First-principles data

With r2SCAN+rVV10//PBE0-D3(BJ), we obtain for the gas-phase reaction HMe-amd → CH3NCCH2 + CH3NH2 (HMe-amd: N,N'-dimethylacetamidine) (remark: not checked against measurements) a reaction enthalpy Δ_rH at T = 298 K of 153.1 kJ mol⁻¹.

Calculations on Ca-doped polar orthorhombic Hf₀.₅Zr₀.₅O₂ (Pca2₁) with Ca on 3.12% of cation sites and charge-compensating vacancies on 1.56% of O sites ((001) film, -1% epitaxial strain, one Zr₁₆Hf₁₅CaO₆₃ SQS supercell) with HSE06 on r2SCAN+rVV10 geometries (remark: not checked against measurements) yield a calculated electronic band gap (counting any defect levels) of 5.14 eV.

With rev-vdW-DF2, we obtain for the band of the symmetric Si-H stretch of SiH3 bonded to Ge (2 modes per cell) at the reacting site after the step Si2H6(g) → SiH3* + SiH3* (at two bonded surface atoms (bare Ge and bare Ge)) on H-terminated Si(110) (apart from the reaction site) (1.3 nm² surface cell) (remark: not checked against measurements; the product may have lower forms) an IR intensity per cell from the dynamic dipole normal to the surface of 47 km/mol.

With DFT (PBEsol), we obtain for Gd-doped polar orthorhombic Hf₀.₅Zr₀.₅O₂ (Pca2₁) with Gd on 18.8% of cation sites and charge-compensating vacancies on 4.69% of O sites (unstressed, one Hf₁₃Zr₁₃Gd₆O₆₁ special quasi-random structure, single-domain, long axis labelled 1, positive 3 along the polarization relative to the fluorite parent phase) (remark: not checked against measurements; the polar phase is strongly distorted; a more distorted form of the stress-free polar phase is lower) an elastic modulus C11 of 307 GPa, an elastic modulus C22 of 360 GPa, an elastic modulus C33 of 349 GPa, an elastic modulus C23 of 131 GPa, an elastic modulus C13 of 106 GPa and an elastic modulus C12 of 132 GPa.

With r2SCAN+rVV10, we obtain for a bilayer of MoSSe (S-Mo-Se from the bottom) on WSe2 with its upper layer shifted 5/6 of the cell's long diagonal from AbA AcA stacking (sites lettered from the bottom, anions in capitals, strained to a common lattice, AbA BaB is at 1/3) (remark: not checked against measurements) an energy relative to AbA BaB stacking of 49.65 meV per unit cell, an interlayer spacing d (between the facing atomic planes) of 3.526 Å and a ΔV (top vacuum − bottom vacuum) of 644.7 mV.

Calculations on tetrakis(tert-butoxo)hafnium adsorbed on a full inhibitor layer of trimethoxy(propyl)silane (bound by Si(nPr)(OMe)3 + H* → SiC5H13O2* + CH4O; 2.5 per nm²), less one molecule per cell, on amorphous HfO₂ surface bearing 6.7 OH groups per nm² (surface cell area 1.19 nm²) with transition-state theory on optB88-vdW//r2SCAN+rVV10 (remark: not checked against measurements; crowded by its periodic images; one patch of a glass that a learned potential made; with estimated vibrations) yield an E_a(molecular desorption, 250 °C) in the Arrhenius rate law of 1.47 eV, a 150 °C rate constant for desorption as the intact molecule, as log10(k/s⁻¹) of 3.3, a 250 °C rate constant for desorption as the intact molecule, as log10(k/s⁻¹) of 6.7 and a 350 °C rate constant for desorption as the intact molecule, as log10(k/s⁻¹) of 8.9.

With transition-state theory on optB88-vdW//r2SCAN+rVV10, we obtain for the reaction O-H* + Ru(tmm)(CO)3 → O-Ru(CO)3(tmm·H)* (Ru(tmm)(CO)3 = tricarbonyl(trimethylenemethane)ruthenium) at a full inhibitor layer of (dimethylamino)trimethylsilane (bound by SiMe3(NMe2) + H* → SiC3H9* + C2H7N; 2.7 per nm²), less one molecule per cell, on a-MoO₃ surface (4.1 OH nm⁻²) representing the native oxide of molybdenum (at a gas pressure of 10 Pa, in a 1.46 nm² simulation cell) (remark: not checked against measurements; a structure isn't fully relaxed; from a constrained structure, not a true saddle; one patch of a glass that a learned potential made; with estimated vibrations) an Arrhenius activation energy of the surface reaction starting from the adsorbed state at 250 °C of 0.67 eV, a decadic logarithm of the rate coefficient in s⁻¹ for reaction out of the adsorbed state at 250 °C of 6.7 and a log₁₀ of the forward reaction rate per surface site (s⁻¹) at 250 °C, back reaction ignored of 3.1.

Calculations on atomic chlorine (one atom) on a free-standing pristine two-layer sheet of hexagonal SiO₂ (translocation transition state) with r2SCAN+rVV10 yield a calculated Γ–Γ electronic gap with 84 membrane atoms per supercell of 1.29 eV.

With RPBE//rev-vdW-DF2, we obtain for the reaction MoO2Cl2* + H* → MoO2Cl* + HCl* on Si-terminated hexagonal MoSi2(10-11) (remark: this method puts whole depositions too far uphill) a reaction energy relative to isolated adsorbed species, without coadsorbate interactions of 0.72 eV.

With rev-vdW-DF2, we obtain for phosphorus replacing one host atom in the outermost plane of the molybdenum (111) surface (remark: this method missed its lab check on pure metals) a substitution energy E_sub with PH₃ gas minus 3/2 H₂ as the P reservoir and solid Mo as the Mo reservoir of -2.52 eV and a segregation energy E_seg with respect to the same type of site at a depth of 5.2 Å (negative if this site is favoured) of -2.50 eV.

Calculations on a Ga atom (bonded to 4 O; 3.24 Å from the defect) at interstitial H (charge +1; as a hydroxyl; nearest metals Ga at 2.3 Å, Zn at 2.4 Å, Zn at 2.7 Å, Zn at 2.7 Å and Ga at 3.2 Å) in amorphous In-Ga-Zn oxide (In:Ga:Zn = 1:3:2) with r2SCAN meta-GGA (remark: such values missed their lab check; a learned potential made the glass) yield a C_Q (e²qQ/h) of ⁷¹Ga of 31.7 MHz and an EFG tensor asymmetry of 0.13.

Calculations on rutile TiO2 ((111) film clamped to the lattice of MoO2, space group C2/c, the ideal rutile cell's axes a ≤ b, single domain at 0 K and fixed strain) with DFT-LDA (remark: the same calculation in r2SCAN+rVV10 missed its lab check; undoped rutile TiO2 comes out much too soft) yield a smallest eigenvalue of the static dielectric tensor of 50.3, a middle principal value of the diagonalised static permittivity tensor of 77.1 and a largest principal static dielectric constant of 149.